Q: What does GGA-PBEsol give for AuAl2 (Fm-3m) (fluorite-type structure, in tension along [100], other stresses relaxed) (remark: past the first instability in r2SCAN)?
A: The true tensile stress (at 32.5% tensile strain) is 20.0 GPa, the true tensile stress (at 35% tensile strain) is 20.2 GPa, the true tensile stress (at 37.5% tensile strain) is 20.2 GPa, the true tensile stress (at 40% tensile strain) is 20.0 GPa and the true tensile stress (at 42.5% tensile strain) is 19.5 GPa.

Task: estimate the ωB97M-V//ωB97X-D3(BJ) result for the gas-phase DEA reaction InCl(OH2) + e⁻ → In(OH2) + Cl⁻ (remark: not checked against measurements).
Answer: thermochemical threshold energy at 0 K 1.05 eV

Q: What does B2GP-PLYP-D3(BJ)//ωB97X-D3(BJ) give for the gas-phase EI fragmentation pathway RhH(CO)3 + e⁻ → Rh(CO)3 + H⁺ + 2e⁻ (remark: not checked against measurements)?
A: The thermochemical threshold energy at 0 K is 16.54 eV.

Task: estimate the GGA-PBEsol result for a 6-atom Ru cluster on Pt(111) (unreacted with the surface) (remark: the same calculation in r2SCAN+rVV10 missed its lab check; its magnetic state differs between methods).
Answer: energy of the heaped or upright form less the flat-lying form 0.66 eV

Q: What does r2SCAN+rVV10 give for pyrrole adsorbed on a-Al2O3 (7.2 OH/nm²) (1.11 nm² periodic slab model) (remark: includes a surface proton's move; one patch of a glass that a learned potential made; the slab has a lower form)?
A: The change in the cell's dipole moment on adsorption (positive if its positive end points outward) is -0.05 e Å, the zero-point correction to the adsorption energy is 0.05 eV and the harmonic entropy of adsorption (250 °C, 1 bar) is -160 J/(mol K).

Q: What does r2SCAN+rVV10 give for a free-standing HfO2 slab (parent phase: polar orthorhombic Pca21, orientation: (111), cation layers: 5) (bulk P along [001], HF surface density of 1 per 45 Å² on each of the two faces) (remark: the same calculation in HSE06 missed its lab check; sensitive to the arrangement of H; the k-mesh can miss a band edge)?
A: The ionisation energy (from the bulk band edge, polarization's positive face) is 6.65 eV and the ionisation energy (from the bulk band edge, polarization's negative face) is 8.84 eV.

Q: What does LAK on r2SCAN geometries give for a Zn atom (bonded to 4 O; 3.81 Å from the defect) at an O vacancy (charge 0; the missing O was bonded to 1 In, 1 Ga and 1 Zn; nearest metals In at 1.4 Å, Ga at 1.4 Å, Zn at 2.6 Å, Zn at 3.4 Å and Zn at 3.5 Å) in a-InGaZnO4 (low density, 5.24 g/cc) (remark: such values missed their lab check; a learned potential made the glass)?
A: The quadrupole coupling C_Q of ⁶⁷Zn is -24.9 MHz.

Task: estimate the r2SCAN ΔSCF on r2SCAN+rVV10 geometries result for an F atom (in F5Mo; bonded to Mo; one of 2 alike) of reacted MoF6 (split into F4Mo (on Ni and Si) and 2 × F (on Si)) on clean NiSi(010) surface (indexed in Pnma with b as the shortest axis) (areal coverage of 0.89 per square nanometer) (remark: not checked against measurements; the thin slab distorts; the surface is metastable, as it has a lower form; other products may be lower).
Answer: core-level F 1s binding-energy shift (relative to F bonded to Mo in gaseous MoF6, after adding the adsorbate-free surface's work function) -4.88 eV, initial-state part of the F 1s shift (relative to F bonded to Mo in gaseous MoF6, after adding the adsorbate-free surface's work function) -2.06 eV and final-state (screening) part of the F 1s shift (relative to F bonded to Mo in gaseous MoF6, after adding the adsorbate-free surface's work function) -2.82 eV

Task: estimate the DFT-LDA result for a perovskite-type SrTiO3/CaZrO3 superlattice with (111) interfaces (1 and 1 cation planes in turn, stress-free, space group Pc, pseudocubic axes a ≤ b ≤ c) (remark: the same calculation in r2SCAN+rVV10 missed its lab check; the cell is polar, so this may be a frozen ferroelectric's response; omits the quantum motion that keeps real SrTiO3 non-polar).
Answer: soft-mode frequency along a 134 cm-1, soft-mode frequency along b 197 cm-1, soft-mode frequency along c 197 cm-1, soft-mode share of the ionic permittivity along a 0.20, soft-mode share of the ionic permittivity along b 0.26 and soft-mode share of the ionic permittivity along c 0.26

Q: What does r²SCAN give for hydrogen trapped by the molybdenum vacancy in Mo3Si (molybdenum silicide) (Pm-3n) (remark: not checked against measurements)?
A: The log10 of the vacancies per host atom needed to trap half of the H (100 °C) is -15.5, the log10 of the vacancies per host atom needed to trap half of the H (400 °C) is -8.7 and the log10 of the vacancies per host atom needed to trap half of the H (800 °C) is -5.5.

Q: What does r2SCAN+rVV10 give for Sn at the As position in zinc-blende InAs (F-43m) (remark: this charge state isn't settled)?
A: The distance from the Sn atom to its nearest neighbour, In (charge +1) is 2.75 Å and the displacement of the Sn atom from the lattice site (charge +1) is 0.01 Å.

Q: What does ωB97M-V//ωB97X-D3(BJ) give for the gas-phase ion-pair formation e⁻ + SiF3(NH3) → SiF2(NH3)⁺ + F⁻ + e⁻ (remark: not checked against measurements)?
A: The thermochemical threshold energy at 0 K is 8.90 eV.